First-principles data

Q: What does PBEsol give for the band of the Hf-Cl stretch of Cl bonded to Hf (mixed with the torsion of OH bonded to Si; 2 modes per cell) at the reacting site after the step O-H* + HfCl4 → O-HfCl3* + HCl on amorphous SiO2 with 4.1 OH per nm² (1.5 nm² cell) (remark: one small patch, and a learned potential made the glass; the product may have lower forms)?
A: The ⟨d⟩ of the stretching bonds is 2.301 Å.

Task: estimate the PBEsol result for the band of the antisymmetric N-H stretch of hydrogen-bonded NH2 bonded to Si (6 modes per cell) at the reacting site before the step N-H* + HfCl4 → N-HfCl3* + HCl on β-Si₃N₄(101̄0) with NH₂ and NH coverages of 4.5 and 4.5 nm⁻² (A_cell = 1.3 nm²).
Answer: ⟨d⟩ of the stretching bonds 1.027 Å

Task: estimate the r2SCAN+rVV10 result for the band of the antisymmetric Si-H stretch of SiH2 bonded to Cl and Ge (one mode per cell) at the reacting site after the step SiH3Cl(g) → SiH2Cl* + H* (at neighbouring atoms of two dimers in one row (bare Si and bare Ge)) on pristine Si(001)(2×1) (A_cell = 2.4 nm²) (remark: the product may have lower forms).
Answer: ⟨d⟩ of the stretching bonds 1.481 Å and longitudinal interatomic force constant (Cartesian IFC) of the bond 17.1 eV/Å²

Q: What does r2SCAN+rVV10 give for the band of the symmetric C-H stretch of CH3 bonded to Al (one mode per cell) at the reacting site after the step AlMe3 → AlMe2* + Me* on clean Ru(0001) surface (A_cell = 1.0 nm²) (remark: the product may have lower forms)?
A: The ⟨d⟩ of the stretching bonds is 1.095 Å and the longitudinal interatomic force constant (Cartesian IFC) of the bond is 29.9 eV/Å².

Task: estimate the rev-vdW-DF2 result for the band of the antisymmetric Ge-B stretch of BH2 bonded to two Ge (mixed with the motion of the slab's own bonds; one mode per cell) at the reacting site after the step B2H6(g) → BH3* + BH3(g) (at two bonded surface atoms (bare Ge and bare Ge)) on Ge(110) covered with hydrogen except at the reacting site (A_cell = 1.4 nm²) (remark: the product may have lower forms).
Answer: ⟨d⟩ of the stretching bonds 2.262 Å

Q: What does r2SCAN+rVV10 give for the band of the O-H stretch of hydrogen-bonded OH bonded to two Hf (the lower in wavenumber of 2 such; one mode per cell) at the reacting site before the step O-H* + O-HfCl3* → (O)2HfCl2* + HCl (earlier: HfCl4 binds at O-H and loses Cl as HCl; one surface proton had also moved) on hydroxylated monoclinic HfO2(001), with 7.6 bridging OH per nm² (1.1 nm² cell)?
A: The ⟨d⟩ of the stretching bonds is 0.994 Å, the longitudinal interatomic force constant (Cartesian IFC) of the bond is 34.5 eV/Å² and the H-bond contact distance between H and O is 1.73 Å.

Q: What does PBEsol give for the band of the antisymmetric Si-Cl stretch of Cl bonded to Si (3 modes per cell) at the reacting site after the step O-H* + Si2Cl6 → O-Si(SiCl3)Cl2* + HCl (SiCl3 = trichlorosilyl) on a-InGaZnO₄ surface at a coverage of 6.9 OH/nm² (A_cell = 1.2 nm²) (remark: one small patch, and a learned potential made the glass; the product may have lower forms)?
A: The ⟨d⟩ of the stretching bonds is 2.053 Å.